crystal  space group  functional  volume [Å³/atom]
Ca2MnO3  Immm  r2SCAN+rVV10  12.5